Simulation summary

Q: What does HSE06 give for HfGa5 [Cmmm, orthorhombic]?
A: The enthalpy of formation is -0.2 eV per atom.